Task: estimate the HSE06 hybrid DFT result for an aluminum interstitial (Al_{i}) in monoclinic Ca3Al2As4 (C2/c).
Answer: E(+2/+3) - E_VBM 0.72 eV, E_CBM - E(+2/+3) 1.01 eV, E(+1/+2) - E_VBM 0.90 eV, E_CBM - E(+1/+2) 0.83 eV, E(0/+1) - E_VBM 1.24 eV and E_CBM - E(0/+1) 0.49 eV